DFT results

In2GaPAs2 [P3m1], substitutional lead impurity at the indium site (Pb(In)) (next to 3 As and 1 P), substitution level 1/8 / PBE+D3(BJ) (remark: doubtful: it includes the strain energy of another functional's geometry) / substitution energy 1.2 eV
nevskite (bismuth monoselenide), substitutional chlorine impurity at the selenium site (Cl(Se)) (site 1 of 3), substitution level 1/18 / r2SCAN+D3(BJ) / substitution energy 0.0 eV
ordered Ta0.5Nb0.5N [P-6m2], substitutional sulfur impurity at the nitrogen site (S(N)), substitution level 1/24 / DFT-PBE (remark: doubtful: it includes the strain energy of another functional's geometry) / substitution energy 3.3 eV
Pb3ZrTi2O9 [Cm], N substituting for O (site 3 of 6), 1 in 18 / DFT-r2SCAN (remark: doubtful: it includes the strain energy of another functional's geometry) / substitution energy 5.4 eV
ZnAlGaSe4 [I-4], substitutional indium impurity at the gallium site (In(Ga)), substitution level 1/5 / PET-OMat-S (machine-learned potential) / substitution energy 0.2 eV
rock-salt potassium chloride, substitutional sodium impurity at the potassium site (Na(K)), substitution level 1/16 / PBE+D3(BJ) / substitution energy 0.5 eV
ordered Sn0.3125Ge0.0625Si0.625 [P2], substitutional gallium impurity at the tin site (Ga(Sn)) (site 2 of 4), substitution level 1/10 / DFT-PBEsol / substitution energy 0.0 eV
SiC (silicon carbide) [P3m1], substitutional nitrogen impurity at the carbon site (N(C)) (site 4 of 5), substitution level 1/20 / SevenNet-l3i5 (machine-learned potential) / substitution energy -0.9 eV
ordered RuGe0.25Si0.75 [R3], substitutional aluminum impurity at the germanium site (Al(Ge)), substitution level 1/4 / DFT-PBEsol / substitution energy -0.5 eV
ordered Si0.5Ge0.5 [Imm2], substitutional arsenic impurity at the germanium site (As(Ge)), +1.2% biaxial strain in the (110) plane, 1/16 doping / DFT-PBEsol / substitution energy 0.6 eV
ZnZrO3 (zinc zirconate) [R3c], substitutional aluminum impurity at the zinc site (Al(Zn)), substitution level 1/8 / DFT (LDA) (remark: doubtful: it includes the strain energy of another functional's geometry) / substitution energy -1.5 eV
SnPbTe2 [R-3m], substitutional bismuth impurity at the tellurium site (Bi(Te)), substitution level 1/14 / DFT-PBEsol / substitution energy 1.2 eV
WGeSi [I4mm], substitutional zinc impurity at the germanium site (Zn(Ge)), substitution level 1/9 / vdW-DF-cx (remark: doubtful: it includes the strain energy of another functional's geometry) / substitution energy 0.3 eV
Fe7Ru [P-6m2], substitutional molybdenum impurity at the iron site (Mo(Fe)) (site 3 of 3), substitution level 1/21 / TPSS (remark: doubtful: it includes the strain energy of another functional's geometry) / substitution energy -0.2 eV
AuSn2In2 [C2], substitutional lithium impurity at the gold site (Li(Au)) (site 1 of 2), substitution level 1/6 / MACE-MPA-0 (machine-learned potential) / substitution energy 0.3 eV
Mg2SiO4 [P-3m1], N substituting for O (site 2 of 2), 1 in 24 / DFT-r2SCAN (remark: doubtful: it includes the strain energy of another functional's geometry) / substitution energy 5.5 eV
rutile tin dioxide [P42/mnm], substitutional nitrogen impurity at the oxygen site (N(O)), substitution level 1/32 / DFT-PBEsol / substitution energy 4.6 eV
Ti2AlC MAX phase [P63/mmc], substitutional zirconium impurity at the titanium site (Zr(Ti)), substitution level 1/16 / DFT-PBE (remark: doubtful: it includes the strain energy of another functional's geometry) / substitution energy 0.4 eV
wurtzite boron nitride, substitutional silicon impurity at the boron site (Si(B)), substitution level 1/18 / DFT (LDA) (remark: doubtful: it includes the strain energy of another functional's geometry) / substitution energy 5.9 eV
WS2 [P63/mmc], Bi substituting for S, 1 in 16 / r2SCAN+D3(BJ) (remark: doubtful: it includes the strain energy of another functional's geometry) / substitution energy 3.2 eV
WMoSeTe3 [P-3m1], substitutional chlorine impurity at the tellurium site (Cl(Te)) (site 2 of 3), substitution level 1/18 / SevenNet-l3i5 (machine-learned potential) (remark: doubtful: it includes the strain energy of another functional's geometry) / substitution energy -0.3 eV
MgZnSn2O6 [R3], Cu substituting for Zn, 1 in 4 / DFT-r2SCAN / substitution energy 2.5 eV
ordered Ge1.5Si1.5N4 [P-6], substitutional antimony impurity at the germanium site (Sb(Ge)), substitution level 1/6 / SevenNet-0 (machine-learned potential) / substitution energy 2.5 eV
Al5P4As [R3m], Se substituting for As, 1 in 4 / PET-OMAD-S (machine-learned potential) / substitution energy -0.7 eV
PtCuAl3 [P3m1], substitutional cobalt impurity at the copper site (Co(Cu)), substitution level 1/6 / MACE-MPA-0 (machine-learned potential) / substitution energy -0.9 eV
α-silicon nitride [P31c], substitutional sulfur impurity at the nitrogen site (S(N)) (site 4 of 4), substitution level 1/16 / DFT-PBE (remark: doubtful: it includes the strain energy of another functional's geometry) / substitution energy 4.7 eV
TiSnS4 [Imma], In substituting for Sn, 1 in 6 / DFT-PBEsol / substitution energy 0.3 eV
ZrTiSe2S2 [P3m1], substitutional iodine impurity at the sulfur site (I(S)) (site 3 of 4), substitution level 1/12 / r2SCAN+rVV10 (remark: doubtful: it includes the strain energy of another functional's geometry) / substitution energy 0.7 eV
In2Ga3AlN6 [P3m1], Pb substituting for In (site 2 of 2), 1 in 8 / r2SCAN+rVV10 (remark: doubtful: it includes the strain energy of another functional's geometry) / substitution energy 2.5 eV
SrAuSi3 [I4mm], substitutional palladium impurity at the gold site (Pd(Au)), substitution level 1/5 / vdW-DF-C09 (remark: doubtful: it includes the strain energy of another functional's geometry) / substitution energy -0.9 eV
ordered In0.5Ga0.5P [P3m1], substitutional lead impurity at the indium site (Pb(In)) (site 3 of 3), substitution level 1/9 / PET-OMat-S (machine-learned potential) / substitution energy 1.3 eV
ilmenite lithium niobate, substitutional cadmium impurity at the lithium site (Cd(Li)), substitution level 1/8 / MACE-MPA-0 (machine-learned potential) / substitution energy 2.4 eV